Computed values

Within GGA-PBEsol, KLiZnTe2 (No. 119) is found to have an elastic stiffness constant C33 of 39.52 GPa, an elastic stiffness constant C44 of 6.67 GPa, a Hill-averaged Poisson ratio of 0.295, a polycrystalline longitudinal elastic wave velocity vl of 2.956 km/s, an aggregate shear-wave velocity VS of 1.595 km/s and a θD from the mean sound velocity of 175.2 K.